Computed values

When Al diffusion via vacancies in tantalum(III) nitride (P6̄m2) (Ta-site substitutional–vacancy pair, vacancy also on the Ta site) is calculated with optB86b-vdW on r2SCAN geometries (remark: the same calculation in r2SCAN missed its lab check; a structure wasn't relaxed in its final electronic state), the Ea for diffusion at constant cv is 2.83 eV.
We ran PBEsol on r2SCAN geometries on Co diffusion via vacancies in RuTi (Pm3̄m) (Ru-site substitutional–vacancy pair, vacancy also on the Ru site) (remark: the same calculation in r2SCAN missed its lab check; an upper bound) and found that its Ea for diffusion at constant cv is 4.02 eV.
We ran optB86b-vdW on r2SCAN geometries on Zn diffusion via vacancies in ruthenium monoaluminide (Pm3̄m) (Al-site substitutional–vacancy pair, vacancy also on the Al site) (remark: the same calculation in r2SCAN missed its lab check; a structure wasn't relaxed in its final electronic state; an upper bound; the vacancy wasn't relaxed in its final electronic state) and found that its Ea for diffusion at constant cv is 2.89 eV.
When Cu diffusion via vacancies in niobium(III) nitride (P6̄m2) (N-site substitutional–vacancy pair, vacancy also on the N site) is calculated with RPBE on r2SCAN geometries (remark: the same calculation in r2SCAN missed its lab check), the Ea for diffusion at constant cv is 1.84 eV.
When Ru diffusion via vacancies in vanadium(III) nitride (P6̄m2) (V-site substitutional–vacancy pair, vacancy also on the V site) is calculated with optB86b-vdW on r2SCAN geometries (remark: the same calculation in r2SCAN missed its lab check), the Ea for diffusion at constant cv is 2.44 eV.
We ran PBEsol on r2SCAN geometries on Al migration by the vacancy mechanism in TiSi2 (Fddd) (on Si's site, paired with a vacancy of Si, axes a < b < c) (remark: the same calculation in r2SCAN missed its lab check) and found that its Ea for diffusion at constant cv is 0.72 eV.
When Mg diffusion via vacancies in scandium trialuminide (Pm3̄m) (Al-site substitutional–vacancy pair, vacancy also on the Al site) is calculated with PBEsol on r2SCAN geometries (remark: the same calculation in r2SCAN missed its lab check), the Ea for diffusion at constant cv is 1.04 eV.
When Pt diffusion via vacancies in pentatitanium trisilicide (P6₃/mcm) (Ti-site substitutional–vacancy pair, vacancy also on the Ti site) is calculated with PBEsol on r2SCAN geometries (remark: the same calculation in r2SCAN missed its lab check; a lower electronic state may exist), the Ea for diffusion at constant cv is 2.29 eV.
We ran r2SCAN on Li migration by the vacancy mechanism in WC (P-6m2) (on W's site, paired with a vacancy of W) (remark: this method missed its lab check) and found that its Ea for diffusion at constant cv is 2.32 eV.
When Al diffusion via vacancies in titanium carbosilicide (P6₃/mmc) (Si-site substitutional–vacancy pair, vacancy also on the Si site) is calculated with RPBE on r2SCAN geometries (remark: the same calculation in r2SCAN missed its lab check), the Ea for diffusion at constant cv is 1.01 eV.
We ran PBEsol on r2SCAN geometries on Li diffusion via vacancies in tantalum heminitride (P3̄1m) (Ta-site substitutional–vacancy pair, vacancy also on the Ta site) (remark: the same calculation in r2SCAN missed its lab check) and found that its Ea for diffusion at constant cv is 3.30 eV.
When Pt migration by the vacancy mechanism in NiAl (Pm-3m) (on Ni's site, paired with a vacancy of Ni) is calculated with PBEsol on r2SCAN geometries (remark: the same calculation in r2SCAN missed its lab check), the Ea for diffusion at constant cv is 2.83 eV.
We ran PBEsol on r2SCAN geometries on Ag diffusion via vacancies in copper dialuminide (I4/mcm) (Al-site substitutional–vacancy pair, vacancy also on the Al site) (remark: the same calculation in r2SCAN missed its lab check) and found that its Ea for diffusion at constant cv is 0.49 eV.
We ran PBEsol on r2SCAN geometries on Ge diffusion via vacancies in titanium trialuminide (I4/mmm) (Al-site substitutional–vacancy pair, vacancy also on the Al site) (remark: the same calculation in r2SCAN missed its lab check; an upper bound) and found that its Ea for diffusion at constant cv is 0.77 eV.
When Cu migration by the vacancy mechanism in Ta2AlC (P63/mmc) (on Al's site, paired with a vacancy of Al) is calculated with PBEsol on r2SCAN geometries (remark: the same calculation in r2SCAN missed its lab check), the Ea for diffusion at constant cv is 0.81 eV.
When W migration by the vacancy mechanism in MoN (Pnma) (on Mo's site, paired with a vacancy of Mo, axes b < c < a) is calculated with r2SCAN (remark: this method missed its lab check; the perfect host can distort, which makes this less sure), the Ea for diffusion at constant cv is 2.55 eV.
We ran optB86b-vdW on r2SCAN geometries on Ru diffusion via vacancies in Nb₄N₃ (I4/mmm) (Nb-site substitutional–vacancy pair, vacancy also on the Nb site) (remark: the same calculation in r2SCAN missed its lab check) and found that its Ea for diffusion at constant cv is 3.01 eV.
We ran RPBE on r2SCAN geometries on Ru diffusion via vacancies in molybdenum monophosphide (P6̄m2) (Mo-site substitutional–vacancy pair, vacancy also on the Mo site) (remark: the same calculation in r2SCAN missed its lab check; a structure wasn't relaxed in its final electronic state; a saddle isn't fully relaxed) and found that its Ea for diffusion at constant cv is 3.58 eV.
When Mn migration by the vacancy mechanism in ZrN (Fm-3m) (on N's site, paired with a vacancy of N) is calculated with PBEsol on r2SCAN geometries (remark: the same calculation in r2SCAN missed its lab check), the Ea for diffusion at constant cv is 2.37 eV.
When Pt migration by the vacancy mechanism in TaSi2 (P6222) (on Si's site, paired with a vacancy of Si) is calculated with r2SCAN (remark: this method missed its lab check), the Ea for diffusion at constant cv is 0.81 eV.
We ran optB86b-vdW on r2SCAN geometries on Cu migration by the vacancy mechanism in TiC (Fm-3m) (on Ti's site, paired with a vacancy of Ti) (remark: the same calculation in r2SCAN missed its lab check; a lower path may be missing) and found that its Ea for diffusion at constant cv is 2.10 eV.
We ran RPBE on r2SCAN geometries on Ag diffusion via vacancies in titanium diboride (P6/mmm) (Ti-site substitutional–vacancy pair, vacancy also on the Ti site) (remark: the same calculation in r2SCAN missed its lab check; may not be converged with the cell's size) and found that its Ea for diffusion at constant cv is 4.83 eV.
We ran optB86b-vdW on r2SCAN geometries on Sn diffusion via vacancies in moly disilicide (I4/mmm) (Si-site substitutional–vacancy pair, vacancy also on the Si site) (remark: the same calculation in r2SCAN missed its lab check; may not be converged with the cell's size) and found that its Ea for diffusion at constant cv is 0.27 eV.
When Cu diffusion via vacancies in Ti₂CN (I4₁/amd) (atomically ordered alloy, impurity substituting for titanium and paired with a vacant titanium site) is calculated with optB86b-vdW on r2SCAN geometries (remark: the same calculation in r2SCAN missed its lab check), the Ea for diffusion at constant cv is 3.47 eV.
We ran optB86b-vdW on r2SCAN geometries on Ag diffusion via vacancies in dimolybdenum nitride (I4₁/amd) (Mo-site substitutional–vacancy pair, vacancy also on the Mo site) (remark: the same calculation in r2SCAN missed its lab check; the host's order may not be its lowest; the perfect host can distort, which makes this less sure; may not be converged with the cell's size) and found that its Ea for diffusion at constant cv is 2.97 eV.
We ran PBEsol on r2SCAN geometries on Co migration by the vacancy mechanism in MoC (P-6m2) (on Mo's site, paired with a vacancy of Mo) (remark: the same calculation in r2SCAN missed its lab check) and found that its Ea for diffusion at constant cv is 2.76 eV.
When Co diffusion via vacancies in divanadium nitride (P3̄1m) (V-site substitutional–vacancy pair, vacancy also on the V site) is calculated with RPBE on r2SCAN geometries (remark: the same calculation in r2SCAN missed its lab check; a lower path may be missing), the Ea for diffusion at constant cv is 2.10 eV.
We ran RPBE on r2SCAN geometries on Na diffusion via vacancies in titanium(III) nitride (Fm3̄m) (Ti-site substitutional–vacancy pair, vacancy also on the Ti site) (remark: the same calculation in r2SCAN missed its lab check) and found that its Ea for diffusion at constant cv is 3.51 eV.
When Cu migration by the vacancy mechanism in ZrB2 (P6/mmm) (on Zr's site, paired with a vacancy of Zr) is calculated with RPBE on r2SCAN geometries (remark: the same calculation in r2SCAN missed its lab check; may not be converged with the cell's size; an upper bound), the Ea for diffusion at constant cv is 4.14 eV.
We ran r2SCAN on W diffusion via vacancies in ditantalum carbide (P3̄m1) (Ta-site substitutional–vacancy pair, vacancy also on the Ta site) (remark: this method missed its lab check) and found that its Ea for diffusion at constant cv is 3.67 eV.